Compound; System; Theory; Remark; Result
amorphous Si₃N₄ film surface with NH₂ and NH site densities of 4.3 and 4.3 nm⁻², respectively; "HfCl4 adsorbed on a full inhibitor layer of hexafluoroacetylacetone (enol) (bound by Hhfac + NH2* → C5HO2F6* + NH3; 1.7 per nm²), less one molecule per cell,, 1.16 nm² surface unit cell"; HSE06-D3(BJ)//r2SCAN+rVV10; "not checked against measurements; one patch of a glass that a learned potential made; the slab has a lower form"; energy change on adsorption of the intact molecule (negative if bound) -2.07 eV
surface reaction SiN(CH₃)₂_ads → N(CH₃)₂_ads + Si_ads on single-crystal Mo(321); -; RPBE//rev-vdW-DF2; -; activation barrier relative to the adsorbed reactant 0.42 eV
4H-SiC(0001) surface with each topmost Si atom terminated by one H atom; etch step (*C)3SiH + H2O(g) → (*C)3Si(OH) + H2(g) (H2O replacing H), 0.98 nm² supercell; HSE06-D3(BJ)//r2SCAN+rVV10; "not checked against measurements; on the hexagonally stacked one of this polytype's two terraces"; "pre-reaction adsorption energy (negative = favorable) -0.12 eV; energy of the separated products relative to the separated reactants -0.81 eV; energy of the adsorbed products relative to the separated reactants -0.87 eV; desorption energy E_des of the volatile product 0.07 eV"
silicon-I; As_Si–Cᵢ pair, charge +1, C1 symmetry, local vibrational mode: the highest of 2; DFT (r2SCAN); -; "mode frequency (harmonic) 976 cm⁻¹; vibrational wavenumber in the harmonic approximation using a cell with 64 sites and a single k point 992 cm⁻¹; harmonic vibrational wavenumber after ¹²C → ¹³C isotopic substitution of the defect's C 945 cm⁻¹; harmonic vibrational frequency with silicon-30 substituted for silicon-28 at a site 1.78 Å from the defect's carbon atom 973 cm⁻¹"